Simulation summary

With harmonic transition-state theory on r²SCAN+rVV10//rev-vdW-DF2, we obtain for AlCl3* → AlCl2* + Cl* on Al/Cu-terminated θ-CuAl2(101) (remark: the same calculation in rev-vdW-DF2 missed its lab check on barriers) a log10 k_fwd (s⁻¹) at 200 °C of 12.3, a log10 k_fwd (s⁻¹) at 300 °C of 12.4, a log10 k_fwd (s⁻¹) at 400 °C of 12.4, a log₁₀(k_−1/s⁻¹), reverse step, per site with θ = 1 for each reacting adsorbate, T = 300 °C of 12.2 and a log10 of the reactive sticking probability at 300 °C of 0.0.